Calculated properties

TiSn2O4 (P4_2/mbc) | r2SCAN | electron mass (in the ab plane): 3.6 m_e | electron mass (along c): 1.1 m_e
Mg3NiIr2In3 (P-62m) | r2SCAN | volume: 17 Å³/atom
In3BiTe (P2_1/m) | r2SCAN+rVV10 | bulk modulus: 23 GPa
Mo6Co7 (R-3m) | r2SCAN | nearest neighbours (Co–Co): 2.36 Å | nearest neighbours (Mo–Mo): 2.41 Å | nearest neighbours (Mo–Co): 2.63 Å
C17H12FNO3 (P2_1) | r2SCAN+rVV10 shifted to the HSE06 gap | onset of direct absorption at 1 per μm: 3.71 eV | calculated onset above band gap: 0.07 eV | onset of direct absorption at 10 per μm: 3.73 eV | direct absorption at 589 nm: 0.00 per μm | efficiency of an ideal solar cell 0.5 μm thick by direct absorption: 0.5 %
NaClO2 (C2/c) | r2SCAN shifted to the HSE06 gap | refractive index at 589 nm (at 51° from c): 1.47 | refractive index at 589 nm (along b): 1.64 | refractive index at 589 nm (at 23° from a): 1.88
KInGeO4 (P21/m) | r2SCAN | hole mass (along b): 0.81 m_e | hole mass (at 2° from a): 18 m_e
C11H12O3 (C2) | r2SCAN+rVV10 | electron effective mass: 7.90 m_e
TiFeRh4Zn2 (P4/mmm) | r2SCAN+SOC | magnetic anisotropy constant: -0.51 MJ/m³ | magnetic anisotropy energy: -0.34 meV per magnetic atom | spin magnetisation: 0.47 T
Mg2Ag5Ga (Pbam) | r2SCAN | width of hyperbolic range: 0.00 eV | mean interband ε2 from 800 to 2500 nm: 29
Ba3ZnTiWO9 (P6_3mc) | r2SCAN shifted to the HSE06 gap | refractive index at long wavelengths: 2.09 | electronic permittivity: 4.38 | refractive index at 589 nm: 2.14 | birefringence at long wavelengths: 0.012 | birefringence at 589 nm: 0.012 | Abbe number: 29
zinc tantalate (Imm2) | r2SCAN shifted to the HSE06 gap | refractive index at long wavelengths: 2.15 | electronic permittivity: 4.61 | refractive index at 589 nm: 2.21 | birefringence at long wavelengths: 0.098 | birefringence at 589 nm: 0.112 | Abbe number: 27